DFT results

According to HSE, GaInAlBSb3As [#6] has a heat of formation of 0.01 eV atom⁻¹.

According to GGA-PBEsol, AgAl4ScSe8 [#160] has a B0 of 70 GPa.

According to LAK, GaW2C [#160] (remark: doubtful: it includes the strain energy of another functional's geometry) has a heat of formation of 0.19 eV atom⁻¹.

According to GGA-PBEsol, GaCd2AgSe2S2 [#42] has a cell volume per atom of 24.4 A^3/atom.

At the GGA-PBEsol level, Li2GeMoN4 [#82] (+1% biaxial strain in the (001) plane) (remark: without LO-TO splitting) shows a maximum zone-center phonon frequency (no LO-TO splitting) of 911 cm-1.

According to r2SCAN+SOC, CaHgCl2 [R-3m] (+3.38% shear strain between [0001] and [11-20]) has a calculated lowest direct band-gap energy E_dir of 3.539 eV.

According to HSE, In2ZnAl3 [#123] (remark: doubtful) has an electronic density of states near the Fermi level (within about 0.2 eV) of 0.369 states/eV per atom.

According to BEEF-vdW, Pt2Cu5Fe [#139] (remark: not the ground state) has an electronic density of states near the Fermi level (within about 0.4 eV) of 0.537 states/eV per atom, a spin polarization around the Fermi energy of -46.53 % and a maximum atom-resolved spin moment of 3.026 Bohr magnetons.